Computed values

| formula | space group | system | method | remark | result | experiment |
|---|---|---|---|---|---|---|
| Bi1 Ca3 P1 | Pmm2 | - | LDA | - | average DOS within approximately ±0.2 eV of the Fermi level 0.367 states/eV per atom | - |
| Pd1 Ti2 Zn1 | P4/mmm | +2% equibiaxial strain in (001) | PBE | - | average DOS within approximately ±0.2 eV of the Fermi level 1.138 states/eV per atom; average Fermi velocity 2.665 10⁵ m/s; mean in-plane normal stress in the tension-positive convention 1.557 GPa | - |
| C15 ZrZn$_{2}$ | Fd-3m | - | r2SCAN | - | average DOS within approximately ±0.2 eV of the Fermi level 1.243 states/eV per atom; polycrystalline shear modulus in the Voigt-Reuss-Hill approximation 61.33 GPa; Young's modulus (Voigt–Reuss–Hill average) 155.8 GPa; C$_{11}$ 193.6 GPa; C$_{12}$ 72.92 GPa; C$_{44}$ 62.00 GPa | - |
| Au1 Bi1 Se1 Te1 | R3m | - | r2SCAN | - | average DOS within approximately ±0.2 eV of the Fermi level 0.259 states/eV per atom; average Fermi velocity 6.972 10⁵ m/s | - |
| Ca1 Li1 Sn1 | P6$_{3}$/mmc | - | PBEsol | doubtful | average DOS within approximately ±0.2 eV of the Fermi level 0.572 states/eV per atom | - |
| C2 Ge3 | Cm | +1.5% equibiaxial strain in (001) | optB88-vdW | - | average DOS within approximately ±0.2 eV of the Fermi level 0.224 states/eV per atom | - |
| L10 NiFe | - | [100] axis strained uniaxially by +1% | LDA | - | average DOS within approximately ±0.2 eV of the Fermi level 0.728 states/eV per atom; average Fermi velocity 4.030 10⁵ m/s; spin polarization P close to the Fermi level -8.27 %; max. atomic spin moment m$_{s}$ 2.361 Bohr magnetons; E$_{strained}$ − E$_{unstrained}$ 0.970 meV atom⁻¹; uniaxial stress (+ tensile, − compressive) 3.223 GPa | unstrained Fe0.5Ni0.5 (alloy, Fm-3m): ordered moment = 2.54 μB (single crystal, for Fe, 300 K, disordered, neutron scattering) |
| Cl1 Co2 P1 | R3m | under 1 GPa pressure | rev-vdW-DF2 | - | average DOS within approximately ±0.2 eV of the Fermi level 0.482 states/eV per atom; average Fermi velocity 2.474 10⁵ m/s; spin polarization P close to the Fermi level -13.89 %; max. atomic spin moment m$_{s}$ 1.541 Bohr magnetons | - |
| Ag4Bi | Ccce | at 1 GPa | PW91 | - | average DOS within approximately ±0.2 eV of the Fermi level 0.316 states/eV per atom | - |
| Al2 C3 Zr5 | R-3m | -1.6% equibiaxial strain in (11-20) | PBEsol | - | average DOS within approximately ±0.2 eV of the Fermi level 0.313 states/eV per atom; E$_{strained}$ − E$_{unstrained}$ 8.192 meV atom⁻¹; mean in-plane normal stress in the tension-positive convention -5.188 GPa | - |
| Ge2 Pd5 Pt1 Si1 | Pm | [100] axis strained uniaxially by -1% | PBE | - | average DOS within approximately ±0.2 eV of the Fermi level 0.222 states/eV per atom; E$_{strained}$ − E$_{unstrained}$ 0.362 meV atom⁻¹; uniaxial stress (+ tensile, − compressive) -0.822 GPa | - |
| niobium nitride | F-43m | at the lattice parameters of HfN | r2SCAN+rVV10 | - | average DOS within approximately ±0.2 eV of the Fermi level 0.754 states/eV per atom | - |
| Ce1 Ga2 | P6/mmm | - | rSCAN | doubtful | average DOS within approximately ±0.2 eV of the Fermi level 1.994 states/eV per atom; spin polarization P close to the Fermi level 71.79 % | - |
| Li1 Zn3 | P6$_{3}$/mmc | - | r2SCAN | - | average DOS within approximately ±0.2 eV of the Fermi level 0.231 states/eV per atom | - |
| Cd1 Hf1 In2 O6 | P-6m2 | at the lattice parameters of MgIn$_{2}$HfO$_{6}$ | PBE | - | average DOS within approximately ±0.2 eV of the Fermi level 0.112 states/eV per atom | - |
| Re1 Rh1 | P4/mmm | [110] axis strained uniaxially by +2% | vdW-DF-C09 | - | average DOS within approximately ±0.2 eV of the Fermi level 0.950 states/eV per atom; average Fermi velocity 5.111 10⁵ m/s; E$_{strained}$ − E$_{unstrained}$ 6.472 meV atom⁻¹; uniaxial stress (+ tensile, − compressive) 7.115 GPa | - |
| C1 N3 Nb2 Ru2 | I4/mmm | under 10 GPa pressure | LDA | - | average DOS within approximately ±0.2 eV of the Fermi level 0.654 states/eV per atom | - |
| La1 Li3 | P4/mmm | - | r2SCAN | - | average DOS within approximately ±0.2 eV of the Fermi level 1.469 states/eV per atom; average Fermi velocity 1.740 10⁵ m/s; total energy with respect to the Fm-3m structure 89.20 meV atom⁻¹ | - |
| Rh1 W1 | Pm-3m | at the lattice parameters of WMo | LDA | - | average DOS within approximately ±0.2 eV of the Fermi level 1.808 states/eV per atom; average Fermi velocity 3.793 10⁵ m/s | - |
| C2 Hf5 N3 | R-3m | -2.4% equibiaxial strain in (0001) | LAK | - | average DOS within approximately ±0.2 eV of the Fermi level 0.222 states/eV per atom | - |
| Al1 Co2 Mo1 | Fm-3m | - | r2SCAN+rVV10 | - | average DOS within approximately ±0.2 eV of the Fermi level 0.562 states/eV per atom; average Fermi velocity 3.083 10⁵ m/s; spin polarization P close to the Fermi level 93.56 %; max. atomic spin moment m$_{s}$ 1.350 Bohr magnetons | - |
| tantalum disilicide | I4/mmm | - | PBE+SOC | - | average DOS within approximately ±0.2 eV of the Fermi level 0.272 states/eV per atom; average Fermi velocity 7.533 10⁵ m/s | - |
| La1 N1 Se2 Ti1 | I2$_{1}$2$_{1}$2$_{1}$ | - | PBEsol | doubtful | average DOS within approximately ±0.2 eV of the Fermi level 0.241 states/eV per atom | - |
| copper(II) sulfide | P4$_{2}$/mmc | [110] axis strained uniaxially by -1% | PBE | - | average DOS within approximately ±0.2 eV of the Fermi level 0.398 states/eV per atom; average Fermi velocity 6.138 10⁵ m/s; E$_{strained}$ − E$_{unstrained}$ 0.066 meV atom⁻¹; uniaxial stress (+ tensile, − compressive) -0.090 GPa | - |